A neutral Se vacancy (next to 2 Pd and 1 Sn) in monoclinic Pd2SnTe3Se3 in Cm, monoclinic (supercell size: 27 atoms) was studied in HSE03, where its density of states within about 0.4 eV of the Fermi level equals 0.389 states/eV per atom.
Within DFT-r2SCAN, the tetragonal Cu2PSe4(101) surface in I-42m, tetragonal (4.8-Å-thick slab) is found to have a density of states within about 0.2 eV of the Fermi level of 0.639 states/eV per atom.
Within DFT-PBEsol, Mg-site Cd (next to 3 Mg, 3 Pd and 1 Zn) in trigonal Mg6Pd2Zn in P-3m1, trigonal (substitution level 1/24) is found to have a density of states within about 0.4 eV of the Fermi level of 0.300 states/eV per atom.
rhombohedral FeCo3Ni4 in R3m, rhombohedral was studied in DFT-PBEsol, where its elastic constant C13 equals 117.2 GPa, its elastic constant C33 equals 435.6 GPa, its elastic constant C44 equals 75.03 GPa, its largest spin moment on one atom equals 2.372 μB, its Poisson's ratio (Hill average) equals 0.313 and its longitudinal speed of sound in a polycrystal equals 6.180 km/s.
Si-site Al in tetragonal TbFe2Si2 in I4/mmm, tetragonal (substitution level 1/10) was studied in DFT-PBEsol (remark: not the ground state), where its lattice constant a equals 3.920 Å, its lattice constant c equals 9.440 Å, its mean distance from the doped site to its 5 nearest neighbours equals 2.369 Å and its change in volume per atom equals 1.198 %.
Sr on a lattice site in rhombohedral Bi (substitution level 1/32) was studied in DFT-r2SCAN, where its density of states within about 0.4 eV of the Fermi level equals 0.256 states/eV per atom.
Ni-site Cu (site 2 of 2) in tetragonal TiCoNi6 in P4/mmm, tetragonal (substitution level 1/24) was studied in GAM, where its density of states within about 0.4 eV of the Fermi level equals 1.044 states/eV per atom, its spin polarisation near the Fermi level equals -70.51 %, its net spin moment of the cell equals 15.19 μB and its largest spin moment on one atom equals 2.094 μB.
Within DFT-PBEsol, HfZr3Ti4Ge4 in Amm2 is found to have a formation energy of -0.79 eV/atom.
Within vdW-DF-C09, Te-site Bi (site 1 of 4) in trigonal Zr2TaNbTe8 in P-3m1, trigonal (substitution level 1/24) is found to have a density of states within about 0.4 eV of the Fermi level of 0.527 states/eV per atom.
the monoclinic Ba2Ca3Ag2(110) surface in C2/m, monoclinic (8.4-Å-thick slab) was studied in r2SCAN+SOC, where its work function equals 2.52 eV.
Within r2SCAN+rVV10, Na-site Pb in trigonal Na2SnF6 in P-31m, trigonal (substitution level 1/6) is found to have a substitution energy of 4.52 eV.
monoclinic Ag4C4N4Te3S in Pm, monoclinic was studied in DFT-PBEsol, where its formation energy equals 0.39 eV/atom.